Calculated properties

formula & space group & theory & remark & net magnetic moment μ [μB per atom] \\
\hline
Sm2Zr3F16 & P422 & r²SCAN & 4f moments left out & 0.00 \\
TiAuCd6 & P4/nmm & r2SCAN+rVV10 & - & 0.00 \\